compound, space group, case, functional, remark, calculated band gap [eV], measured
CuAu-ordered CuInS2, P-4m2, "+3% biaxial strain in the (100) plane, other dimensions held", TPSSh, -, 0.59, "unstrained CuInS2 (tetragonal, I-42d): band gap 1.5 eV (direct)"
BaSrRh4Ge2As2, "Amm2, #38", -, hybrid DFT (HSE06), -, 0.00, -
NbCoNiSi2, F222, -, HISS, -, 0.00, -
RaInO6I, P312, -, MGGAC, -, 3.27, -
V2GaC, "R3m, #160", -, BLYP, -, 0.00, -
InScSeTe2, "R-3m, #166", lattice fixed to that of BiScSeTe2, DFT (LDA), -, 0.22, -
CaCuPtSi2, I-4m2, "+2.4% biaxial strain in the (001) plane, other dimensions held", DFT (r2SCAN), -, 0.00, -
Hg4ZnS4Se, "R3m, #160", lattice fixed to that of Cd4ZnS4Se, DFT-PBEsol, -, 0.00, -
CaCu5-type SrPt5, -, -1.2% (10-10) biaxial strain, hybrid DFT (HSE06), -, 0.00, -
CdHgS2, "I-42d, #122", -, HISS, -, 1.64, -
fluorite-type SrCl2, Fm-3m, +1.2% biaxial strain in the (111) plane, evGW0@r²SCAN, -, 7.98, unstrained SrCl2 (Fm-3m): band gap 7.5 eV
Au2Ni2AsP, P4mm, -, hybrid DFT (HSE06), -, 0.00, -
Zr2SSe2Te, "Pm, #6", uniaxially strained by +1.6% along [001], HSE12, -, 0.55, -
BaPt4Cd, F-43m, -2% biaxial strain in the (001) plane, r²SCAN-L, -, 0.00, -
Au3AsTe4, "I-42m, #121", -, HSE12s, -, 0.00, -
HfTaPt10, C2/m, -3% biaxial strain in the (001) plane, HSEsol, -, 0.00, -
ZnAl2O4 spinel, "Fd-3m, #227", -1% (110) biaxial strain, MS-PBEl, -, 4.33, -
CdMg4STe4, "Imm2, #44", -, DFT (LDA), -, 1.42, -
Sc3Co2Pd, "P4/mmm, #123", -, hybrid DFT (HSE06), -, 0.00, -
RuAlCl6, "R-3m, #166", uniaxially strained by -2% along [0001], DFT (LDA), not the ground state, 0.00, -
LuRhPt, "Imma, #74", -, DFT-PBEsol, -, 0.00, -
Nb10SnPb, "C2/m, #12", "-2.25% [100] uniaxial strain, lateral dimensions fixed", hybrid DFT (HSE06), -, 0.00, -
TiAuIn, "F-43m, #216", -, evGW@r²SCAN, -, 0.54, -
In2Ga2AlAs5, "I-4m2, #119", -, SCAN0, -, 1.81, -